Simulation summary

Task: estimate the HSE result for N on O's site with added H near the interface of amorphous SiO2 on amorphous InGaZnO4 (model 2) (d_int = 3.5 Å (in a-InGaZnO4, from interface #2)) (remark: one site in one model; not checked against measurements).
Answer: binding energy (positive if bound) relative to interstitial H 5.0 Å into the amorphous InGaZnO4 (Fermi level at the CBM of amorphous InGaZnO4) 0.88 eV